Calculated properties

- O′3-type Na3Co2SbO6, double counting: following, kelvin: 1200: PBEsol+DMFT at 1200 K, paramagnetic Eg (DMFT, paramagnetic) 3.0 eV, maximum persistent local magnetic moment along one axis in the paramagnetic state (DMFT) 2.9 Bohr magnetons, max. local √⟨m_z²⟩ (DMFT) 2.91 Bohr magnetons
- SrYb2I6 (P-62m, #189): HSE06 calculated smallest direct band-gap energy Eg,dir 3.31 eV
- Zn2Si2BN5 (P2_1, #4): derived from the RPA on formation and cohesion (on PBEsol's orbitals) ΔEf per N atom (RPA) -1.65 eV
- Ba3SiTeS4 (Pnma, #62): HSEsol calculated band gap 3.09 eV
- RaVF6 (R-3m): r2SCAN+U D_calc 5.45 g/cm3, decomposition energy (negative if stable) -146 meV per atom
- Cs2LiAgTe4 (I-4m2, #119): r²SCAN formation energy -0.79 eV per atom
- La5Mg2Rh3 (I2_13, #199), no spin: r²SCAN D_calc 6.62 g/cm3, crystal binding energy relative to isolated atoms 4.52 eV per atom, Fermi-level density of states 0.75 per eV per atom
- beta-LiPb (Pm-3m, #221): r²SCAN total magnetic moment per atom 0.00 Bohr magnetons per atom
- LiTi2AsTe2 (R-3m, #166): r2SCAN+rVV10 D_calc 5.78 g/cm3, decomposition energy (negative if stable) 6 meV per atom, crystal binding energy relative to isolated atoms 4.27 eV per atom, Fermi-level density of states 0.39 per eV per atom
- vanadium(III) chloride (R-3, #148): r2SCAN+rVV10 (remark: the magnetic order is undecided) total magnetic moment per atom 0.50 Bohr magnetons per atom
- NaRuO2 (Fd-3m, #227): r²SCAN maximum magnetic moment on an individual atom 0.69 Bohr magnetons, μ_0M_s 0.27 T, Fermi-level spin polarization magnitude 100 %, lowest energy among non-FM spin configurations, referenced to FM 50 meV per magnetic atom
- Al(OH)3·H2O (Pc, #7): r2SCAN+D4 calculated band gap 6.06 eV
- Ti3W2O11Cl2 (P1, #1): r2SCAN+rVV10 D_calc 4.91 g/cm3, decomposition energy (negative if stable) 37 meV per atom, crystal binding energy relative to isolated atoms 6.31 eV per atom
- MgBe(SO4)2 (P-4, #81): r²SCAN V/N 13.8 Å^3/atom
- TlAuThTe3 (Cmcm): r2SCAN+rVV10 calculated band gap 1.33 eV
- ordered CsI0.75Cl0.25 (Pmmm, #47): HSE06 calculated smallest direct band-gap energy Eg,dir 4.82 eV
- Pr10Si6O20(CN2)N4 (P-1, #2): r²SCAN D_calc 5.61 g/cm3, decomposition energy (negative if stable) 34 meV per atom
- SbAsS3 (P21/c), species: O2, start: crystal: r²SCAN O2 uptake by weight in the first reaction step 13.7 %
- Li3Sc2S4Cl (R-3m, #166): r²SCAN modulus of rigidity 36 GPa, E 88 GPa
- NaBiO2 (P2_1/c, #14): r²SCAN calculated smallest direct band-gap energy Eg,dir 3.46 eV
- Li2AgLuCl6 (C2, #5): r²SCAN V/N 22.9 Å^3/atom
- spinel LiCo2O4: r²SCAN V/N 8.9 Å^3/atom
- Cu5Fe3Se6Cl2 (I-43m, #217): r²SCAN D_calc 5.16 g/cm3, crystal binding energy relative to isolated atoms 3.63 eV per atom
- CaNi4In (F-43m, #216): r²SCAN formation energy -0.17 eV per atom